{"formula": "near-interface V_Si for SiO₂ on polar-face 4H-SiC (model 3)", "case": "3.2 Å into the 4H-SiC from interface 1, the Si face, (0001), of 4H-SiC against SiO2, at a site bonded to 4 C", "xc": "r2SCAN meta-GGA", "remark": "one site in one model; the defect moves or rebonds away from this site; the same calculation in HSE06 missed its lab check", "trap energy ET − EV for the +2/+1 transition, with EV of 4H-SiC [eV]": 0.75}
{"formula": "H_i near the Al₂O₃/4H-SiC(0001) interface", "case": "3.8 Å into the amorphous Al2O3 from interface 2, the C face, (000-1), of 4H-SiC against Al2O3, bonded to 2 O at charge +1, bonded to 1 O at charge -1", "xc": "TASK", "remark": "one site in one model; includes a wider rearrangement of the stack; involves a charge that breaks a bond of the interface's own; the H stays a proton, with its electrons on the stack's own atoms; the same calculation in HSE06 missed its lab check", "trap energy ET − EV for the +1/-1 transition, with EV of 4H-SiC [eV]": 0.38}